| Formula | Symmetry | System | Method | Remark | Result |
|---|---|---|---|---|---|
| Pb5C4Ge | I-4 | - | r2SCAN+rVV10 | - | density of states N(E) averaged over approximately E_F ± 0.2 eV 0.028 states/eV per atom |
| Rb2CrF5 | P4/mmm | +3% biaxial strain in the (001) plane | HSE06 | - | magnetic moment per atom 0.00 μ_B/atom |
| ordered Ta1.5Nb1.5S2 | Amm2 | - | r2SCAN+rVV10+SOC | - | cell volume per atom 17.6 Å³/atom |
| Hf4RhZn | P4/mmm | (001) plane strained biaxially by +3%, remaining dimensions unchanged | r²SCAN | - | avg. NN distance r_NN 2.913 Å; shortest bond length from Hf to its first coordination sphere 2.874 Å; longest Hf–neighbour distance in the first coordination sphere 3.645 Å |
| TaNi3 | P6_3/mmc | - | LDA | - | density of states N(E) averaged over approximately E_F ± 0.2 eV 0.513 states/eV per atom |
| HfTiN2O | I4mm | - | SCAN+rVV10 | doubtful | electron band mass 0.35 m₀ |
| CaMnAs | P4/nmm | - | BEEF-vdW | - | magnetic moment per atom 0.75 μ_B/atom |
| CuWS4 | P2/c | - | r²SCAN | - | formation energy per atom -0.32 eV/atom |
| ordered Sc0.2Ga0.8N | I-4m2 | - | HSE06 | - | computed smallest valence-to-conduction band gap at the same k-point 3.223 eV; m_h* (harmonic average over directions) 0.739 m₀ |
| hexagonal hafnium diboride | - | uniaxial strain ε = +3% along [11-20] | HSE06 | without LO-TO splitting | ω_max(Γ) 822 cm-1 |
| CsPOBrCl3 | P1 | - | TPSS | doubtful | electron band mass 3.65 m₀ |
| Zn3Al | C2/m | biaxially strained by -1% in the (010) plane | PBEsol | - | lowest q = 0 optical phonon frequency ν_opt (minus sign if imaginary) 84.91 cm-1 |
| PtCu2 | P-62m | - | HSE06 | - | formation energy per atom -0.10 eV/atom |
| Cd2HgZnS4 | P3m1 | - | r²SCAN | without LO-TO splitting | ω_max(Γ) 324 cm-1 |
| Sc4GaC2Sb | P-6m2 | - | PBEsol | - | bulk modulus K 100 GPa |
| L12 Ni3Ge | - | - | LDA | without LO-TO splitting | ω_max(Γ) 305 cm-1 |
| La2PdCuGe2 | P-6m2 | - | r²SCAN | - | intrinsic resistivity at 300 K 48.0 micro-ohm cm |
| ZrMoSi6 | P4/mmm | - | r2SCAN+rVV10 | - | formation energy per atom 0.09 eV/atom |
| WSi | P4/nmm | uniaxial strain ε = +2% along [100] | HSE06 | without LO-TO splitting | ω_max(Γ) 397 cm-1 |
| Ru3AgNi2 | P3m1 | - | WC | - | magnetic moment per atom 0.09 μ_B/atom |
| CdZn3S3Te | P3m1 | at a pressure of 1 GPa | MACE-MPA-0 (machine-learned potential) | without LO-TO splitting | ω_max(Γ) 306 cm-1 |
| Na2TiTeO6 | R3 | - | MACE-MPA-0 (machine-learned potential) | without LO-TO splitting | ω_max(Γ) 659 cm-1 |
| GaBNSb | P3m1 | - | rSCAN | - | density of states N(E) averaged over approximately E_F ± 0.2 eV 0.112 states/eV per atom |
| ordered Mg0.5Zn0.5Te | P-4m2 | - | PBEsol | - | cell volume per atom 30.6 Å³/atom |
| MgSc2SnN4 | I-42m | - | r²SCAN | without LO-TO splitting | ω_max(Γ) 641 cm-1 |
| ordered Hf0.5Ti0.5Ge2 | Amm2 | biaxially strained by -2.4% in the (001) plane | HSE06 | - | computed bandgap energy 0.00 eV |
| Ni2GaZn | P63/mmc | - | MACE-MPA-0 (machine-learned potential) | - | G_H 45.41 GPa; polycrystalline Young's modulus (Hill) 121.4 GPa; elastic stiffness constant C11 211.9 GPa; elastic stiffness constant C12 109.4 GPa; elastic stiffness constant C13 66.65 GPa; elastic stiffness constant C33 209.3 GPa |
| ordered Li3Sb0.25As0.75 | Pm-3m | - | LDA | - | m_h* (harmonic average over directions) 0.326 m₀ |
| LaCu2Sn3 | P6/mmm | - | MACE-MPA-0 (machine-learned potential) | - | cell volume per atom 23.1 Å³/atom |
| AgPbBr3 | Pm | +2.4% biaxial strain in the (001) plane | PBEsol | - | strain energy 3.250 meV per atom; mean biaxial stress (tension positive) 0.556 GPa |
| Ba2Cu2STeSe | Cm | biaxially strained by -1% in the (001) plane | r2SCAN+D3(BJ)-ATM | - | cell volume per atom 25.4 Å³/atom |
| InAlGa2As2Sb2 | Pm | - | HSE06 | - | cell volume per atom 27.2 Å³/atom |